LaCsSe2 [P-3m1, No. 164]; r²SCAN; lowest zone-centre optic mode frequency (negative when imaginary): 41.87 cm-1; isotropic average of the lattice thermal conductivity tensor at 300 K: 1.831 W m⁻¹ K⁻¹; 300 K lattice thermal conductivity (LTC) transverse to the c axis: 2.200 W m⁻¹ K⁻¹; lattice thermal conductivity in the c direction at 300 K: 1.094 W m⁻¹ K⁻¹; κl,avg (300 K, no isotope scattering): 1.841 W m⁻¹ K⁻¹
ordered Sn0.25Ge0.75S [Pm, No. 6], under biaxial strain of -2.4% in the (001) plane; r2SCAN+rVV10; lowest zone-centre optic mode frequency (negative when imaginary): 41.96 cm-1
LuAcK2Se4 [P2/m, No. 10]; GGA-PBEsol; lowest zone-centre optic mode frequency (negative when imaginary): 52.25 cm-1; ε∞ (isotropic average): 5.467; directionally averaged long-wavelength refractive index: 2.338
β-cristobalite SiO2 [I-42d, No. 122], uniaxial strain ∥ [110]: -2%; GGA-PBEsol; lowest zone-centre optic mode frequency (negative when imaginary): 133.4 cm-1; 300 K lattice thermal conductivity (LTC) transverse to the c axis: 10.87 W m⁻¹ K⁻¹ [experiment: unstrained SiO2 (phase not stated): thermal conductivity 6.19 W/(m K) (single crystal, in the basal plane, 298 K, crystalline silica, polymorph not named)]
P2Se [P21/m, No. 11]; r2SCAN+D3(BJ); lowest zone-centre optic mode frequency (negative when imaginary): 81.12 cm-1
Ga4B2As3Sb3 [P3m1, No. 156], +1.5% biaxial (0001) strain at constant perpendicular cell length; MACE-MPA-0 (machine-learned potential); lowest zone-centre optic mode frequency (negative when imaginary): 29.19 cm-1
LaCaNaBr6 [P3, No. 143]; r²SCAN; lowest zone-centre optic mode frequency (negative when imaginary): 50.07 cm-1
InNiIrSc [F-43m, No. 216]; HSE; lowest zone-centre optic mode frequency (negative when imaginary): 121.2 cm-1
ordered Nb2CSe0.5S0.5Te [Cm, No. 8], under biaxial strain of +1% in the (100) plane; rVV10; lowest zone-centre optic mode frequency (negative when imaginary): 87.89 cm-1
SnAlAuS4 [I-4, No. 82]; SevenNet-l3i5 (machine-learned potential); lowest zone-centre optic mode frequency (negative when imaginary): -28.64 cm-1
Sc2InAlN4 [C2/m]; PET-OMAD-S+D3(BJ) (machine-learned potential); lowest zone-centre optic mode frequency (negative when imaginary): 169.8 cm-1; isotropic average of the lattice thermal conductivity tensor at 300 K: 10.57 W m⁻¹ K⁻¹; κl,avg (300 K, no isotope scattering): 10.58 W m⁻¹ K⁻¹
ordered Mg0.25Cd0.25Zn0.5S [I-42m, No. 121]; r²SCAN; lowest zone-centre optic mode frequency (negative when imaginary): 76.58 cm-1; ε∞ (isotropic average): 4.973; directionally averaged long-wavelength refractive index: 2.230; double refraction (ne − no): -0.005
Zr2Mg3 [R-3m, No. 166], under biaxial strain of +3% in the (0001) plane; PET-MAD-S 1.6 (machine-learned potential); lowest zone-centre optic mode frequency (negative when imaginary): 60.14 cm-1
Mg2SnK2Te4 [C2/m, No. 12], at the lattice parameters of Tl2SnMg2Te4; HSE; lowest zone-centre optic mode frequency (negative when imaginary): 30.78 cm-1
BaSi2 [P4332]; PET-OMat-S (machine-learned potential); lowest zone-centre optic mode frequency (negative when imaginary): 53.45 cm-1
CClN [Pmmn, No. 59], at a pressure of 3 GPa; r2SCAN+D3(BJ); lowest zone-centre optic mode frequency (negative when imaginary): 93.28 cm-1